r²SCAN gives a Ca atom occupying a La lattice site in La2ZnGe (Fm-3m, #225) (substituted fraction x = 1/16) a ΔE_sub of 0.2 eV.